Computed values

With rev-vdW-DF2, we obtain for CH$_{3}$CCHCCH$_{3}$ on the Al-terminated (001) surface of θ-phase CuAl$_{2}$ a minimum bond length from adsorbed-species carbon to surface aluminum of 2.05 Å and a maximum C–C bond distance in the adsorbate of 1.54 Å.